Simulation summary

1. Hf2TiIrO8 (010) (Cmm2, #35), 10.1 Å film: HSE06 work function 5.88 eV